DFT results

formula; symmetry; method; result
Ag1 In1 Sr1; Pnma; r²SCAN; "Sr-site Vzz 2.75 ×10²¹ V/m²; strontium electric field gradient (EFG) asymmetry parameter 0.02; magnitude of CQ(Sr) 20.3 MHz; maximum strontium nuclear quadrupole resonance (NQR) frequency 3.38 MHz; Ag-site Vzz 9.57 ×10²¹ V/m²; silver electric field gradient (EFG) asymmetry parameter 0.13"
LiYHfS4; Imma; r²SCAN; "Hf-site Vzz -8.39 ×10²¹ V/m²; hafnium electric field gradient (EFG) asymmetry parameter 0.05; magnitude of CQ(Hf) 684 MHz; maximum hafnium nuclear quadrupole resonance (NQR) frequency 147 MHz"
As2 Cs2 In1 Rb1; Ibam; r2SCAN+rVV10; "As-site Vzz -16.4 ×10²¹ V/m²; arsenic electric field gradient (EFG) asymmetry parameter 0.07; magnitude of CQ(As) 123 MHz; maximum arsenic nuclear quadrupole resonance (NQR) frequency 61.7 MHz"
Cu1 Li1 Np2 O2 Se2; P-4m2; r²SCAN; "Li-site Vzz 0.00 ×10²¹ V/m²; Cu-site Vzz -0.47 ×10²¹ V/m²; copper electric field gradient (EFG) asymmetry parameter 0.18; magnitude of CQ(Cu) 2.52 MHz; maximum copper nuclear quadrupole resonance (NQR) frequency 1.27 MHz; Se-site Vzz -7.64 ×10²¹ V/m²"
Gd1 I2 S2 Sc1; Pmm2; r2SCAN+rVV10; "Gd-site Vzz -2.75 ×10²¹ V/m²; gadolinium electric field gradient (EFG) asymmetry parameter 0.10; magnitude of CQ(Gd) 84.6 MHz; maximum gadolinium nuclear quadrupole resonance (NQR) frequency 42.4 MHz; Sc-site Vzz -0.91 ×10²¹ V/m²; scandium electric field gradient (EFG) asymmetry parameter 0.15"
Al1 Ga3 Ti5; P63/mcm; r²SCAN; "Ga-site Vzz -6.45 ×10²¹ V/m²; gallium electric field gradient (EFG) asymmetry parameter 0.13; magnitude of CQ(Ga) 26.7 MHz; maximum gallium nuclear quadrupole resonance (NQR) frequency 13.4 MHz; Al-site Vzz -0.76 ×10²¹ V/m²; aluminum electric field gradient (EFG) asymmetry parameter 0.00"
Ba2 Cr2 Cu1 F14 Mg1; C2/c; r2SCAN+U; "Cr-site Vzz -2.13 ×10²¹ V/m²; chromium electric field gradient (EFG) asymmetry parameter 0.32; magnitude of CQ(Cr) 7.73 MHz; maximum chromium nuclear quadrupole resonance (NQR) frequency 3.93 MHz"
Al1 Er1 Pd1; Pnma; r²SCAN; "Pd-site Vzz 14.3 ×10²¹ V/m²; palladium electric field gradient (EFG) asymmetry parameter 0.39; magnitude of CQ(Pd) 229 MHz; maximum palladium nuclear quadrupole resonance (NQR) frequency 66.8 MHz; Al-site Vzz -1.22 ×10²¹ V/m²; aluminum electric field gradient (EFG) asymmetry parameter 0.76"